| crystal | symmetry | case | theory | remark | result |
|---|---|---|---|---|---|
| Cu3 V2 Zn1 | P4/mmm | - | r2SCAN | - | atomic volume 12.4 Å3/atom |
| Sc2InGaN4 | R3m | - | PBEsol | - | calculated E_g 0.95 eV |
| AgScSnS4 | Imma | - | PBEsol | without LO-TO splitting | highest-frequency Γ mode without LO–TO splitting 358 cm^-1 |
| As2 Cd2 Ge2 P2 Pb1 Sn1 | P1 | -0.8% biaxial strain in the (100) plane | PBEsol | - | electronic density of states near the Fermi level (within about 0.2 eV) 0.118 states/eV per atom; strain energy 0.845 meV/atom; avg. in-plane stress (+ = tension) -0.709 GPa |